DFT results

With r²SCAN, we obtain for a neutral Ba vacancy defect (v(Ba)) (7-fold site) in Bi2CdBa2 in Cmc21, orthorhombic (periodic cell with 30 atoms) an average outward breathing displacement of the defect's nearest neighbours of -0.102 angstrom and a largest displacement magnitude among host-lattice atoms of 0.516 angstrom.

With DD-RSH-CAM, we obtain for H2MoO3Cl2 in Pmn21, orthorhombic a theoretical largest energy gap near the Fermi level of 4.508 eV and a theoretical ε(lowest unoccupied) − ε(highest occupied) of 4.508 eV.

With PBEsol, we obtain for the (100) facet of Al3Ta2 in Fdd2, orthorhombic (6.8 Å thick layer) a N(E) within ~0.2 eV of E_F of 0.526 states/eV per atom.

With r²SCAN, we obtain for Ga3In4Sr in P4/mmm, tetragonal a lattice parameter along the a axis of 4.937 angstrom and a c-axis lattice parameter of 8.197 angstrom.